DFT results

Q: What does r²SCAN+D4 give for the (100) face of ordered Ga0.2Al0.8As (space group I-4m2, #119) (t_film = 6.0 Å)?
A: The surface formation energy is 0.99 J m⁻².

Task: estimate the DFT-HSE06 result for a neutral Hf monovacancy (site 1 of 3) in ordered Hf2.5Zr0.5CN2 (space group P-3m1, #164) (pure-element reservoirs, 36-atom supercell) (remark: doubtful: it includes the strain energy of another functional's geometry).
Answer: formation energy E_f 2.18 eV